Simulation summary

Be1 Cu1 Ga1 Hg1 Te4 (#82); r2SCAN+rVV10; enthalpy of formation -0.3 eV per atom
BiTa6O10(AsO4)5 (P-4), (001) surface, against: Si; HSE06, as a correction to r2SCAN+rVV10; IP (HSE06) 10.73 eV; EA (HSE06) 7.67 eV
B6 Fe1 V1 (#31); r2SCAN; bulk elastic modulus 283 GPa
Ge2 S8 Sc8 Th1(10-2) (#10); r2SCAN; surface energy σ 0.7 J/m^2
B5 Ga1 Hf1 Mg1 Sc1 (#164); r2SCAN; enthalpy of formation -0.7 eV per atom
N1 Ru1 W2 (#194); r2SCAN; theoretical density 16.01 g/cm³; E_compound − E_competing phases 180 meV/atom; cohesive energy E_c 6.83 eV per atom; Fermi-level density of states 0.55 per eV per atom
As3 Cd2 P1 Sn2 (#5); HSE06; calculated smallest direct band-gap energy E_g,dir 0.51 eV; calculated band gap in the presence of spin-orbit coupling 0.44 eV
La3Co4Si4I (I-4m2); r2SCAN, with faces that a learned potential relaxed and DFT didn't; formation energy of a 5 nm nanoparticle from MLIP-relaxed slabs (no DFT relaxation) -0.630 eV per atom